DFT results

r2SCAN predicts that cubic caesium lead chloride has a density of 4.055 g/cm³, a mean distance to the nearest neighbour of 3.073 Å, a lattice constant a of 5.676 Å and a mean distance from the Cl site to its 2 nearest neighbours of 2.838 Å. When it is measured, the density is 4.168 g/cm³ (cubic perovskite, 323 K, X-ray density) and a = 5.605 Å (perovskite, high-temperature form, above 47 C).